DFT results

Q: What does PBEsol+SOC give for the orthorhombic CoCrB(1 1 0) surface (No. 69) (3.5 Å thick film) (remark: doubtful)?
A: The magnetic moment per atom is 0.61 μ_B/atom.

Q: What does optB86b-vdW give for orthorhombic Ga4IrCo3 (No. 47)?
A: The magnetic moment per atom is 0.07 μ_B/atom.

Q: What does HSE06 give for the monoclinic Al4Cu5Co(0 1 0) surface (No. 12) (4.0 Å thick film)?
A: The magnetic moment per atom is 0.17 μ_B/atom.

Q: What does PBEsol give for the monoclinic Ga2Mn2Sc2C(1 0 0) surface (No. 12) (4.3 Å thick film)?
A: The magnetic moment per atom is 0.98 μ_B/atom.

Q: What does HSE06 give for the tetragonal Ti2TaO6(0 0 1) surface (No. 136) (8.9 Å thick film)?
A: The magnetic moment per atom is 0.11 μ_B/atom.

Task: estimate the r2SCAN result for V3CrAl5 (Imm2) (remark: doubtful).
Answer: magnetic moment per atom 0.13 μ_B/atom

Q: What does r2SCAN give for tetragonal TiNi (No. 139)?
A: The magnetic moment per atom is 0.19 μ_B/atom.

Q: What does PBEsol give for the tetragonal CoTi2(1 0 0) surface (No. 139) (11.8 Å thick film)?
A: The magnetic moment per atom is 0.16 μ_B/atom.

Q: What does r2SCAN give for the full-Heusler Fe2MnGe(1 1 0) surface (6.0 Å thick film)?
A: The magnetic moment per atom is 1.98 μ_B/atom.

Task: estimate the PBEsol result for rhombohedral Al2Co3Ti2 (No. 160) (remark: doubtful: two programs disagree under PBEsol).
Answer: magnetic moment per atom 0.22 μ_B/atom

Q: What does r²SCAN+rVV10 give for the monoclinic Ru2Ag3LiO6(0 1 0) surface (No. 12) (8.9 Å thick film)?
A: The magnetic moment per atom is 0.22 μ_B/atom.

Task: estimate the r2SCAN result for monoclinic Bi2CeLi3 (No. 12).
Answer: magnetic moment per atom 0.17 μ_B/atom

Q: What does PBEsol give for the (010) surface of Co2Ag3Al3 (Cm) (4.3 Å film)?
A: The magnetic moment per atom is 0.31 μ_B/atom.

Q: What does r²SCAN+rVV10 give for hexagonal Ni3PtCo3 (No. 176)?
A: The magnetic moment per atom is 1.20 μ_B/atom.

Q: What does HSE06 give for MnHfSb2 (P-3m1)?
A: The magnetic moment per atom is 1.06 μ_B/atom.

Task: estimate the LDA result for orthorhombic CrAsTe (No. 29).
Answer: magnetic moment per atom 1.00 μ_B/atom